crystal; symmetry; functional; result
RbNaI2; R-3m; r2SCAN+rVV10; "basal-plane hole effective mass 2.7 mₑ; effective mass of holes in the c direction 2.7 mₑ"
AlB; R3m; r2SCAN; "CIELAB lightness L* 92; CIE 1976 a* coordinate -2; CIELAB b* (+ yellow, − blue) 4; C* (CIELAB color) 4"
TaO2; I4_1/a; r2SCAN; "electron eff. mass (ab plane) 1.8 mₑ; electron mass parallel to the c-axis 3.2 mₑ"
ordered SnSe0.25S0.75; Pmn2_1; r2SCAN+rVV10; "effective mass of holes in the b direction 0.66 mₑ; effective mass of holes in the c direction 1.0 mₑ; a-axis hole mass m_h,a 1.2 mₑ"
Zn2FeSbO6; R3; r2SCAN+U; "K/G 2.37; longitudinal speed of sound 7.02 km/s; sound velocity v_T (shear mode) 3.64 km/s; average acoustic velocity 4.08 km/s; θ_Debye 552 K; κ_ph,min 1.6 W/mK"
Ti10Sn6Sb; P-31m; r2SCAN; density of states at the Fermi energy including spin-orbit interaction 0.56 per eV per atom
Pr2MoTe4O14; P-1; r2SCAN; "5d-projected electron count per Pr site in the occupied bands 1.1; occupied Pr 5d band center relative to the valence band maximum -3.07 eV; 4d-projected electron count per Mo site in the occupied bands 3.4; occupied Mo 4d band center relative to the valence band maximum -4.00 eV; 5s-projected electron count per Te site in the occupied bands 1.4; occupied Te 5s band center relative to the valence band maximum -8.06 eV"
NaFeInF6; P4_2nm; r2SCAN+U; "average Bader volume of Na 7.8 Å3; average Bader volume of Fe 9.9 Å3; average Bader volume of In 11.3 Å3; average Bader volume of F 15.3 Å3"
Zn2VO4(OH); Pnma; r2SCAN + SOC; r²SCAN energy gap with spin-orbit interaction 3.01 eV
SrMg5In7; Imm2; r2SCAN; compression modulus 42 GPa
Th6TcPb2; P-62m; r2SCAN; "R at λ = 450 nm 58 %; R at λ = 550 nm 62 %; R at λ = 633 nm 65 %; R at λ = 650 nm 66 %"
Cs2ZrBr4F2; C2/m; r2SCAN+rVV10; "main component V_zz of the EFG tensor at F 1.38 ×10²¹ V/m²; F quadrupolar asymmetry parameter η_Q 0.80"